Calculated properties

With optB88-vdW//r2SCAN+rVV10, we obtain for the reaction [C4H12NSi]* + Mo(C6H6)2 → [C4H12NSi]Mo(C6H6)* + C6H6 at a full inhibitor layer of bis(dimethylamino)dimethylsilane (bound by SiMe2(NMe2)2 + H* → SiC4H12N* + C2H7N; 2.1 per nm²) on a-SiO₂ (4.1 OH/nm²) (1.45 nm² supercell) (remark: not checked against measurements; from a constrained structure, not a true saddle; one patch of a glass that a learned potential made; the slab has a lower form) an E_a from the adsorbed state of 1.89 eV. Calculations on the reaction H* + H* → H2(g) (recombinative desorption; both atoms leave one Si atom) with both atoms from the first of two neighbouring top atoms that aren't dimerised (SiH-H and GeH-H) on H/Si(001)-(2×1) (2.36 nm² surface cell) with rev-vdW-DF2//r2SCAN+rVV10 (remark: r2SCAN+rVV10 missed its lab check on barriers) yield an activation energy of 1.85 eV and an energy barrier of the reverse surface reaction, from adsorbed products of 0.22 eV.